Computed values

Task: estimate the r2SCAN+rVV10//rev-vdW-DF2 result for the SiHF adsorbate on Mo(321) (remark: the same calculation in rev-vdW-DF2 missed its lab check).
Answer: reaction energy to form it from the gases HF, SiH4 and H2 -3.57 eV

Task: estimate the HSE06-D3(BJ)//r2SCAN+rVV10 result for the ligand transfer F* + Hhfac → hfac* + HF, which hands hfac to a top Hf atom (originally bonded to 5 F and 3 O) on fluorinated monoclinic HfO2(-111), with 18.3 F per nm² (1.31 nm² cell) (remark: not checked against measurements; the starting site has a lower form; the surface is metastable, as it has a lower form).
Answer: adsorption energy before reaction (negative if bound) -0.79 eV, ΔE (separated reactants → separated products) -0.22 eV and energy of reaction from the isolated reactants to the adsorbed products, without desorption -0.21 eV

Task: estimate the ωB97M-V//ωB97X-D3(BJ) result for gaseous NiCpF (name: (cyclopentadienyl)fluoronickel) (remark: not checked against measurements; spin-contaminated).
Answer: vertical IE 9.02 eV and AIE 8.74 eV

Q: What does HSE06 on r2SCAN geometries give for an O atom (bonded to 3 In and 1 Zn; 3.47 Å from the defect) at interstitial H (charge +1; as a hydroxyl; nearest metals Zn at 2.5 Å, In at 2.6 Å, Ga at 2.9 Å, Zn at 2.9 Å and Zn at 3.1 Å) in amorphous InGaZnO4 quenched at 3 K/ps (remark: such values missed their lab check; a learned potential made the glass; includes a lasting rearrangement of the glass)?
A: The C_Q (e²qQ/h) of ¹⁷O is -3.15 MHz.

Q: What does PBE0-D3(BJ)//ωB97X-D3(BJ) give for dissociative ionization of gaseous CF3CF2CHF2 by electron impact to give CHF2CF2 + CF3⁺ + 2 e⁻ (parent molecule: 1,1,1,2,2,3,3-heptafluoropropane)?
A: The reaction threshold energy from thermochemistry at 0 K is 12.81 eV.

Q: What does PBEsol give for Ru_5 cluster on monolayer MoS2 (no reaction with the surface) (remark: the same calculation in r2SCAN+rVV10 missed its lab check)?
A: The energy of the heaped or upright form less the flat-lying form is -0.78 eV.

Task: estimate the r2SCAN-D4//rev-vdW-DF2 result for the sublimation Cu4(C3F5O2)4(s) → Cu4(C3F5O2)4(g) (C3F5O2 has SMILES O=C([O-])C(F)(F)C(F)(F)F) (ordered representation of a disordered molecular crystal, in space group P-1, primitive cell containing 2 formula units) (remark: the same calculation in rev-vdW-DF2 missed its lab check on differences between like compounds; the crystal's bond lengths may be wrong, to judge by measurements).
Answer: static sublimation energy without vibrational contributions 180.3 kJ mol⁻¹, subl. enthalpy (298 K) 176.7 kJ mol⁻¹ and D4 term of the sublimation energy excluding zero-point and thermal effects 100.0 kJ mol⁻¹

Task: estimate the r2SCAN with HSE06 band edges result for Mg replacing Ti (Mg_Ti) in rutile TiO2 (best-case growth conditions for incorporation, μ_Mg = -5.23 eV and μ_Ti = -7.76 eV with the elemental standard states as zero) (remark: not checked against measurements).
Answer: formation energy E_f of the defect with charge 0 for a Fermi level at the top of the valence band 3.76 eV, formation energy E_f of the defect with charge -2 for a Fermi level at the top of the valence band 4.13 eV and ΔHf (EF = E_VBM + Eg/2) 0.75 eV

Q: What does harmonic transition-state theory on r2SCAN+rVV10//rev-vdW-DF2 give for the decomposition of surface-bound SiCl2SiCl3 to surface-bound SiCl3 and SiCl2 on silicon-terminated Mo3Si(110) (remark: the same calculation in rev-vdW-DF2 missed its lab check on barriers)?
A: The log10 of the rate constant of the forward reaction in s⁻¹ at 200 °C is 8.1, the log10 of the rate constant of the forward reaction in s⁻¹ at 300 °C is 8.9, the log10 of the rate constant of the forward reaction in s⁻¹ at 400 °C is 9.5 and the lg(k_rev/s⁻¹) at 300 °C, site-normalised, unit coverages is 3.7.

Q: What does PBEsol (partly with r2SCAN force constants) + T-matrix and Boltzmann transport give for the Cu interstitial (Cu_i) in MgO (charge state +1, free-carrier scattering neglected, defect concentration 1 × 10²⁰ cm⁻³) (remark: the same calculation in r2SCAN missed its lab check on dopants that give free carriers; the defect's scattering is probably a little low; may not be converged in the phonon mesh; rough, as an atom is too loosely held to be harmonic)?
A: The phonon thermal conductivity at 200 K is 43.2 W/m·K, the phonon thermal conductivity at 400 K is 26.5 W/m·K and the phonon thermal conductivity at 600 K is 18.5 W/m·K.

Task: estimate the r2SCAN-D4//ωB97X-D3(BJ) result for the appearance of H⁺ from gaseous SiH2(PH3) under electron impact (co-products: SiH(PH3) + 2 e⁻) (remark: not checked against measurements).
Answer: reaction threshold energy from thermochemistry at 0 K 16.65 eV

Task: estimate the r2SCAN result for a native Al interstitial (Al_i) in AlCu in C2/m (unit cell angle β = 125°) (remark: not checked against measurements; its lowest form is Al on Cu's site plus Cu interstitial).
Answer: migration volume ΔVm along [010] 0.1 Å3, Vineyard prefactor for migration along b 9.6 THz and unstable-mode frequency (magnitude) at the saddle point for diffusion along the b axis 1.7 THz

Task: estimate the harmonic transition-state theory on optB88-vdW//rev-vdW-DF2 result for the reaction Ir(MeCp)(chd)* + O* → Ir(cyclo[CH2CHCHCHCHCH])(MeCp)* + OH* on Ir(111) precovered with 5.0 O per nm² (1.61 nm² cell, chd: 1,3-cyclohexadiene) (remark: the same calculation in rev-vdW-DF2 missed its lab check on clean surfaces' barriers; may be too fast, as any rise to the separated fragments isn't counted).
Answer: common logarithm of the rate constant of the forward reaction in s⁻¹ per site, at 200 °C and unit coverages 2.9, common logarithm of the rate constant of the forward reaction in s⁻¹ per site, at 300 °C and unit coverages 4.8 and common logarithm of the rate constant of the forward reaction in s⁻¹ per site, at 400 °C and unit coverages 6.1

Q: What does ωB97M-V//r2SCAN+rVV10 give for AlCl3 adsorbed on α-cristobalite SiO2(101) with 2.4 × 10¹⁴ OSiMe3 and 2.4 × 10¹⁴ OH per cm² (adsorbed without dissociation, 0.61/nm²) (remark: not checked against measurements; distant slab atoms move, so it may depend on the cell's size; one of several forms of this termination; counts from the monomer, though the vapour can be largely dimers)?
A: The binding energy to the surface (negative if bound) is -1.68 eV.

Task: estimate the r2SCAN result for an O atom (bonded to 4 Zn; 3.81 Å from the defect) at interstitial H (charge +1; as a hydroxyl; nearest metals Zn at 2.3 Å, Zn at 2.4 Å, Zn at 2.4 Å, In at 2.5 Å and Zn at 2.6 Å) in amorphous oxide with a metal composition of In:Ga:Zn = 1:1:4 (remark: not checked against measurements; a learned potential made the glass; includes a lasting rearrangement of the glass; without the cell's charged background, about 0.2 eV higher per unit of positive charge; with the core hole its sign may differ).
Answer: initial-state contribution to the O 1s binding energy shift from the average over O atoms in the defect-free film 0.29 eV and change in the atom's initial-state O 1s binding energy on introducing the defect 0.05 eV

Q: What does B2GP-PLYP-D3(BJ)//ωB97X-D3(BJ) give for the gas-phase dissociative ionization e⁻ + Mg(NH2)(NEtMe) → Mg(NEtMe) + NH2⁺ + 2 e⁻ (remark: not checked against measurements)?
A: The reaction threshold energy from thermochemistry at 0 K is 14.64 eV.

Task: estimate the ωB97M-V//ωB97X-D3(BJ) result for the gas-phase dissociation InMe(SiH3)⁺ → InMe⁺ + SiH3 (remark: not checked against measurements).
Answer: energy of dissociation at 0 K 2.65 eV

Task: estimate the ωB97M-V//r2SCAN+rVV10 result for the reaction N-H* + Ru(tmm)(CO)3 → N-Ru(CO)3(tmm·H)* (Ru(tmm)(CO)3 = tricarbonyl(trimethylenemethane)ruthenium) at a full inhibitor layer of dichlorodimethylsilane (bound by SiMe2Cl2 + H* → SiC2H6Cl* + HCl; 2.6 per nm²) on amorphous Si3N4, surface groups: 4.3 NH2/nm² + 4.3 NH/nm² (supercell area of 1.16 nm²) (remark: not checked against measurements; its edge-sharing tetrahedra may be unusually reactive; one patch of a glass that a learned potential made; the slab has a lower form).
Answer: ΔE, separated reactants → adsorbed products 1.90 eV

Task: estimate the scalar-relativistic CCSD(T) result for a pair of neutral Mn and Pt atoms in vacuum (energy: CM frame, scattering: classical, potential: repulsive part, state: lowest found) (remark: not checked against measurements; less sure, as one determinant describes the pair poorly).
Answer: elastic momentum-transfer cross section Qm at 100 eV 4.19 Å²

Task: estimate the LAK with a full core hole on r2SCAN geometries result for an O atom (neighbours Zn at 1.92 Å (which has 3 O), Zn at 2.05 Å (4 O), Zn at 2.06 Å (4 O), In at 2.18 Å (5 O); 2.78 Å from the defect) at an O vacancy (charge +2; the missing O was bonded to 4 Zn; nearest metals Zn at 2.4 Å, Zn at 2.5 Å, Zn at 2.5 Å, Zn at 2.6 Å and Zn at 2.8 Å) in amorphous In-Zn oxide (In:Zn = 1:3) (1 eV broadening, energy scale calibrated to ZnO's measured peak) (remark: such values missed their lab check; a learned potential made the glass).
Answer: oxygen K-edge photoabsorption onset (defined by σ reaching 0.25 Mb) 531.62 eV, centroid energy of the O K-edge absorption spectrum between 528 and 548 eV 538.54 eV, location of the 1st of 4 maxima in the O K-edge absorption cross-section 533.1 eV, O K-edge XAS peak position (peak 2 of 4) 538.3 eV, O K-edge absorption peak energy (3rd of 4 peaks) 540.8 eV and O K-edge NEXAFS peak position (4th of 4) 546.4 eV

Task: estimate the r2SCAN result for an O atom (bonded to 1 In, 2 Ga and 1 Zn; to 1 In and 2 Ga without the defect; 2.94 Å from the defect) at an O vacancy holding one H (charge +1; as H on metal; the missing O was bonded to 1 In and 2 Ga; nearest metals Ga at 2.1 Å, Ga at 2.4 Å, In at 2.7 Å, Zn at 3.2 Å and Zn at 3.2 Å) in amorphous In-Ga-Zn oxide (In:Ga:Zn = 2:1:2) (remark: not checked against measurements; a learned potential made the glass; without the cell's charged background, about 0.2 eV higher per unit of positive charge; with the core hole its sign may differ).
Answer: initial-state contribution to the O 1s binding energy shift from the average over O atoms in the defect-free film 0.20 eV and change in the atom's initial-state O 1s binding energy on introducing the defect 0.09 eV

Task: estimate the r2SCAN+rVV10 result for Al/Ta co-doped tetragonal Hf0.5Zr0.5O2 (P42/nmc) with 6.25% Al and 6.25% Ta on the cation sites (lattice-matched to the polar phase's (001) plane under +2% biaxial strain, own minimum-energy orientation, cation disorder from a single Hf14Zr14Al2Ta2O64 SQS) (remark: the tetragonal cell is distorted, and is tetragonal only on average).
Answer: V/N_cation 34.22 Å3 and σ∥ (mean in-plane stress, tensile positive) 4.6 GPa

Q: What does r2SCAN-D4//PBE0-D3(BJ) give for the gas-phase reaction Cu(nacnac)(PH3) → Cu(nacnac) + PH3 (nacnac: N,N'-dimethyl-2,4-pentanediiminato) (remark: this method missed its lab check)?
A: The bond dissociation enthalpy, ΔH_298 is 129.1 kJ mol⁻¹.

Q: What does dielectric-dependent range-separated hybrid r2SCAN give for Ti_Se in free-standing monolayer 2H-WSe2 (remark: such values missed their lab check)?
A: The (1+/0) thermodynamic transition level above the valence band edge is 0.48 eV, the donor ionization energy (1+/0) is 2.10 eV, the CTL (+1/0) w.r.t. vacuum is -5.29 eV, the acceptor ionization energy (0/1-) is 2.31 eV, the (0/1-) thermodynamic transition level below the conduction band edge is 0.26 eV and the CTL (0/-1) w.r.t. vacuum is -3.45 eV.